Calculated properties

Q: What does rev-vdW-DF2 on r2SCAN+rVV10 geometries give for the reaction W-O + NH3 → W-NH2 + H-O of one molecule with one W-O bond in amorphous WO3 (at one 1.83 Å bond picked for a low product, with the attacked W bonded to 6 O, and the leaving O to 2 W at an angle of 112° to the bond) (remark: not checked against measurements; a learned potential made the glass; other bonds change too; its cells are open ones, with large voids; the search is unsure in glasses with a metal)?
A: The relative energy ΔE of the reactant complex (free gas + empty glass = 0) is -1.41 eV.

Q: What does rev-vdW-DF2 on r2SCAN+rVV10 geometries give for the reaction Si-O + CH3OH → Si-OCH3 + H-O of one molecule with one Si-O bond in methyl-terminated OSG (SiCOH) with Me/Si ≈ 0.33 (Si₃₀C₁₀O₅₅H₃₀ cell) (attack at the Si of one SiO4 unit, 1.62 Å bond taken as typical, leaving O shared by 2 Si with a bridging angle of 136°) (remark: not checked against measurements; the glass is a bond-switching model)?
A: The relative energy ΔE of the reactant complex (free gas + empty glass = 0) is 0.07 eV.

Task: estimate the PBE0-D3(BJ) on r2SCAN+rVV10 geometries result for the reaction Si-O + HBr → Si-Br + H-O of one molecule with one Si-O bond in amorphous Si₄₀O₇₀ cell representing SiOₓ at x = 1.75 (for one 1.64 Å Si–O bond selected for low product energy, attacked Si coordinated by 4 O, leaving O by 2 Si, Si–O–Si angle 128°) (remark: not checked against measurements; the glass is a bond-switching model).
Answer: relative energy ΔE of the reactant complex (free gas + empty glass = 0) -0.14 eV

Task: estimate the r2SCAN+rVV10 result for the reaction Ge-Ge + HF → Ge-F + H-Ge of one molecule with one Ge-Ge bond in amorphous-phase GeSe (scission of a representative 2.55 Å Ge–Ge bond, attacked end attached to 2 Se and 2 Ge, leaving end to 3 Se and 1 Ge at 105°, 115° and 132° relative to the scissile bond) (remark: not checked against measurements; a learned potential made the glass).
Answer: relative energy ΔE of the reactant complex (free gas + empty glass = 0) 0.25 eV